According to DFT (PBEsol), Ni on Al's site in CuAl2 (space group I4/mcm) (remark: not checked against measurements) has a formation energy relative to the most stable Ni site in the extreme Cu-rich limit, where a native defect has zero formation energy of 0.66 eV, a formation energy relative to the most stable Ni site in the extreme Al-rich limit, where a native defect has zero formation energy of 2.00 eV and a relative formation energy of Ni (most stable site = 0) at chemical potentials midway between the two limits of 1.33 eV.
According to a collision-limit estimate on CCSD(T)//PBE0-D3(BJ) with Lindemann falloff, the gas-phase reaction AlH2(Me-amd) → AlH2(CH3NC(CH3)NCH2) + H (Me-amd: N,N'-dimethylacetamidinate) (remark: not checked against measurements) has a log k upper limit (base 10, k in s⁻¹) at 300 °C and 100 Pa N₂ of -17.3.
At the ωB97X-D3(BJ) level, the gas-phase silylation Rh(acac)(cod) + SiH4 → Rh(SiH3)(cod) + Hacac (Hacac: acetylacetone (enol), acac: acetylacetonate, cod: 1,5-cyclooctadiene) shows a TS entropy at 298 K and 1 bar relative to separated reactants (singlet pathway, step 2 of 2) of -123.8 J/(mol K) and a zero-point correction to the barrier measured from the separated reactants for step 2 of 2 on the singlet pathway of -1.8 kJ/mol.
According to DD-PBE0, O_i in low-density a-InGaZnO₄ (ρ = 4.75 g/cm³) (site forming a peroxide O–O dimer in charge state 0, first O bound to In (2.17 Å) and In (2.25 Å), second to Zn (2.09 Å) and In (2.16 Å)) (remark: a learned potential made the glass; not checked against measurements, and a related check on crystals missed; a single hole may be bound too weakly; one site in one model; includes a lasting rearrangement of the glass) has a (0/1−) charge transition level below the CBM of 1.01 eV, a (1−/2−) charge transition level below the CBM of 2.17 eV, a (0/1−) charge transition level above the VBM of 3.30 eV and a (1−/2−) charge transition level above the VBM of 2.15 eV.
At the r²SCAN+rVV10 level, one bismuth atom on an unsupported 1H-MoSe₂ monolayer with a pair of selenium vacancies stacked directly above one another in the two faces (adsorbed state, relaxed) (remark: this method missed its lab check) shows a d⊥ from the sheet mid-plane of 2.26 Å.
At the r²SCAN+rVV10 level, single Zn atom on free-standing ML 1H-MoSe₂ with a pair of nearest-neighbour vacant Se columns (remark: this method missed its lab check) shows an E_ads at the most favorable site, referenced to the isolated atom, positive for binding of 1.82 eV, a penetration transition-state energy vs. free atom of -1.40 eV, an energy at the most stable site relative to bulk Zn of -0.13 eV, a relative energy of the pass-through transition state (zero: Zn atom in its bulk) of 0.29 eV, a relative energy of the deepest site (zero: adatom on pristine sheet) of -1.62 eV and an energy relative to an adatom on the pristine sheet at the transition state for passing through of -1.20 eV.
At the r²SCAN+rVV10 level, TiO₂:In,Sb (α-PbO₂ type, 2 In_Ti + 2 Sb_Ti per 8 f.u.) (lowest in energy of the arrangements tried, relaxed to σij = 0, C2/c space group) (remark: not checked against measurements; the α-PbO2-type cell's phonons weren't tested) shows a smallest lattice constant of 4.637 Å, a second-longest lattice constant of 5.074 Å, a largest of the lattice constants a, b and c of 5.615 Å, a cell volume divided by the number of formula units of 33.02 Å^3 and a maximum deviation of the atoms from their ideal crystallographic positions of 0.28 Å.
At the RPBE//rev-vdW-DF2 level, SiH₃SiH₂ adsorbed on O-precovered Ru(0001) with 5.9 O atoms per nm² (lateral cell area: 1.02 nm²) (remark: the same calculation in rev-vdW-DF2 missed its lab check on clean surfaces; an adsorbate has partly split; an adsorbed state may be short-lived) shows a change in adsorption energy relative to the clean surface (positive = weaker binding) of 1.16 eV.